Ru4AgGa5 [P4/mmm, No. 123] by DFT (r2SCAN) → bare intraband plasma frequency ħω_p 5.30 eV, smallest eigenvalue of the unscreened plasma frequency tensor 3.42 eV, energy of the lowest plasmon mode 19.25 eV, solar absorptance at zero transmittance 44 %, luminous transmittance T_lum for a 10 nm thin film 34 %, width of the hyperbolic frequency range 0.00 eV
C10H8Br2CuN2 [C2/c] by r²SCAN+rVV10 → second-order elastic constant C46 1.8 GPa
KScSiSe4 [P21/m] by r²SCAN+rVV10 → absolute value of eQV_zz/h at the scandium nucleus 16.0 MHz, highest nuclear quadrupole resonance frequency of scandium 3.14 MHz, silicon electric field gradient (V_zz) 0.91 ×10²¹ V/m², Si-site field-gradient asymmetry parameter 0.81
1T-titanium ditelluride [P-3m1, No. 164] by r²SCAN+rVV10 → 3d-projected local density of states at the Fermi level per eV per titanium atom 0.88, 5s-projected local density of states at the Fermi level per eV per tellurium atom 0.007, 5p-projected local density of states at the Fermi level per eV per tellurium atom 0.15
MnFe4IrSi2 [P-4m2, No. 115] by DFT (r2SCAN) → σ_abs/V for a small spherical nanoparticle in water at λ = 400–700 nm 15 μm²/μm³, σ_abs/V for a small spherical nanoparticle in water at λ = 700–1350 nm 5.7 μm²/μm³
La4AuO7 [C2/m, No. 12] by DFT (r2SCAN) → calculated band gap including spin-orbit coupling 0.00 eV
MnGa2I2Cl6 [C2/m, No. 12] by r²SCAN+U+rVV10 → DOS-weighted average of E − E_VBM over occupied I 5p states -0.79 eV, Cl 3p orbital occupancy per atom 5.4, DOS-weighted average of E − E_VBM over occupied Cl 3p states -2.83 eV
Gd11Y5O24 [C2, No. 5] by hybrid DFT (HSE06) → calculated E_gap 5.29 eV